DFT results

Task: estimate the r2SCAN result for Y2RhZn in P2_1/m, monoclinic.
Answer: field gradient Vzz (Rh) -5.48 ×10²¹ V/m², field gradient's asymmetry (Rh) 0.99, field gradient Vzz (Zn) 5.16 ×10²¹ V/m², field gradient's asymmetry (Zn) 0.60, quadrupole coupling size (Zn) 15.2 MHz and highest NQR line (Zn) 4.31 MHz